DFT results

## Ta3VO10 (tantalum vanadium oxide) in No. 6, at 10 GPa
DFT-PBEsol results
calculated smallest direct gap: 1.719 eV

## titanite (CaTiSiO5) in No. 15
PBE0 results
calculated smallest direct gap: 5.519 eV